Calculated properties

crystal  symmetry  functional  result
GdNi2Ge2  I4/mmm  r2SCAN meta-GGA  site magnetic moment (max.) 7.12 μ_B; magnetisation μ_0M 0.00 T; unsigned degree of spin polarisation at E_F 0.0 %; FM stabilisation energy against the most favourable competing order -8 meV per magnetic atom
BaLa2PtO5  P4/mbm  r2SCAN meta-GGA  magnetization M 0.00 μB per atom
C15 SrIr2  -  r2SCAN meta-GGA  enthalpy of formation -0.33 eV per atom
Si: the Si(001) surface with 2 As and 4 H added, structure 5d7c55  -  Ours   (PBEsol)  energy difference ΔE with respect to the starting configuration -2.19 eV